First-principles data

We ran DFT-LDA on Mn substituting for Co in CoAl3 (P4/mmm) (1 in 8) and found that its DOS near E$_{F}$ (about ±0.4 eV) is 0.513 states/eV per atom, its spin polarization near the Fermi level is -6.62 %, its total magnetic moment per cell is 1.954 μ_B and its maximum local spin moment is 1.829 μ_B.